First-principles data

- SnRhIrTi (I-4m2, no. 119): RPA@r2SCAN ΔE_mix vs. I4/mmm TiRh2Sn and I4/mmm TiIr2Sn -12.55 meV per atom